DFT results

Crystal  Case  Theory  Remark  Harmonic wavenumber (intensity-weighted mean) [cm-1]
amorphous SiO₂ slab bearing 4.1 OH per square nanometer of surface  band of the antisymmetric deformation of CH3 bonded to Si (4 modes per cell) at the reacting site after the step O-H* + SiMe3(OMe) → O-SiMe2(OMe)* + CH4, supercell cross-section 1.5 nm²  rev-vdW-DF2  such values missed their lab check in r2SCAN+rVV10; one small patch, and a learned potential made the glass; the product may have lower forms  1405